DFT results

crystal & space group & case & theory & remark & result \\
\hline
Zr5GaGe2 & I4/mcm & on the lattice of Zr5GaSn2 & PBEsol & - & density of states within about 0.4 eV of the Fermi energy 0.966 states/eV per atom \\
Au-Ag compound Au8Ag & I4/mmm & uniaxial [110] strain of +1% & r2SCAN+rVV10 & doubtful: the k-mesh, or the interpolation on it, may be too coarse & energy relative to the unstrained structure 0.849 meV atom⁻¹; uniaxial stress (+ tensile, − compressive) 1.517 GPa \\